Computed values

When Pd substituting for Rh in NbRh3 [Pm-3m] (4.17% Pd) is calculated with DFT (PBEsol), the DOS within ~0.4 eV of E_F is 0.641 states/eV per atom.
We ran HSE06+D3(BJ) on a sheet of Ta7Se12 [C2/m] (1 layer) and found that its DOS within ~0.2 eV of E_F is 0.344 states/eV per atom.
We ran optB86b-vdW on V_Te× (site 2 of 5) in Mo1 Se3 Te5 W3 [Cm] (24-atom cell, chemical potentials of the pure elements) (remark: doubtful: it includes the strain energy of another functional's geometry) and found that its formation energy E_f is 2.68 eV.
We ran PET-OMAD-S (machine-learned potential) on Ga4 Se3 Te3 [Cm] and found that its ΔE_f is -0.40 eV per atom.
When Fe_In (6-fold site) in In3 Pt2 [P-3m1] (x_Fe = 16.7%) is calculated with PBEsol+SOC, the DOS within ~0.4 eV of E_F is 0.497 states/eV per atom, the net magnetic moment of the simulation cell (spin only) is 3.527 μB, the maximum local spin moment is 3.167 μB and the largest orbital moment magnitude on any atom is 0.094 μB.
We ran AM05 on Zn substituting for Mg in Ca2MgPt4Al3 [P-4m2] (1 in 4) (remark: doubtful: it includes the strain energy of another functional's geometry) and found that its substitution energy E_sub is 0.05 eV.
We ran SevenNet-l3i5 (machine-learned potential) on a neutral Au interstitial in CaAu2 [Imma] (24-atom cell, Ca-rich) and found that its formation energy E_f is 1.39 eV.
When a Cr1 Mn1 O8 Sb2(010) slab [Cmmm] (d_slab = 9.9 Å) is calculated with HSE12s (remark: not the ground state), the E_vac − E_CBM is 5.35 eV.
We ran DFT (r2SCAN) on H_i× in Ir1 Ni3 Si4 Zr2 [P-4m2] (40-atom cell, chemical potentials of the pure elements) and found that its formation energy E_f is 0.78 eV.
When a neutral Ga vacancy in LaZn2GaGe [P4/nmm] (40-atom cell) is calculated with BLYP, the DOS within ~0.4 eV of E_F is 0.290 states/eV per atom.
When Mo_Ni× (site 2 of 2) in Mo1 Ni2 Pt1 [Pnma] (periodic cell with 32 atoms) is calculated with DFT (r2SCAN), the average nearest-neighbor outward relaxation at the defect site is 0.033 Å and the max. displacement of host atoms is 0.079 Å.
In the lab, AgBr (Fm-3m) shows a band gap of 2.8 eV (probably optical gap). We ran DFT (LDA) on B1 AgBr and found that its calculated bandgap energy is 0.37 eV.
We ran hybrid DFT (HSE06) on an As1 Cu2 S1 Se2(010) slab [Cmc2_1] (d_slab = 7.3 Å) and found that its work function φ is 5.89 eV.
When Co8 Mn1 [I4/mmm] is calculated with PET-OMat-S (machine-learned potential), the bulk modulus B is 155 GPa.
We ran DFT (r2SCAN) on an As1 Cu1 Hf1 Si1(100) slab [P4/nmm] (d_slab = 7.2 Å) and found that its average nearest-neighbour interatomic distance is 2.478 Å, its separation of the film's two opposite outermost atomic planes is 6.016 Å and its minimum atomic pair distance r_min is 2.383 Å.
We ran DFT (r2SCAN) on Ta_Sc in Al1 Ga1 Sc1 Zn1 [Pmmm] (1 out of 8) and found that its DOS within ~0.4 eV of E_F is 0.283 states/eV per atom.